DFT results

Task: estimate the r²SCAN+U result for monoclinic RbLiUBr5 [C2/c, #15].
Answer: calculated E_gap 2.4 eV